{"formula": "wurtzite gallium nitride", "sg": "P63mc", "case": "Si atom occupying a Ga lattice site complexed with a Ca atom occupying a Ga lattice site (Si_{Ga}–Ca_{Ga}), charge +1, spin 1/2, about C1 symmetry, nucleus: Ga with 4 N at 1.92 to 1.96 Å, 1.96 Å from the atom with the most spin", "xc": "r2SCAN on HSE06 geometries", "remark": "the isotropic part lacks core polarization; in a test radical the isotropic part was over 25% off the all-electron value", "isotropic ⁶⁹Ga hyperfine coupling a [MHz]": -91.7, "axial ⁶⁹Ga hyperfine coupling b (A∥ = a + 2b) [MHz]": 2.25}